DFT results

Crystal  Symmetry  System  Functional  Calculated electronic band gap [eV]
Mg2Au2Ag3  C2/m  (100) surface, 8.8 Å film  MS0  0.00